1. A15 molybdenum(001) surface, 8.1 Å film: LDA work function 4.50 eV; vs observed: Mo (Im-3m): work function 4.4 eV (single crystal, (001) face)
2. monoclinic PtCu2Al(010) surface (C2/m), 4.2 Å film: r2SCAN work function 4.34 eV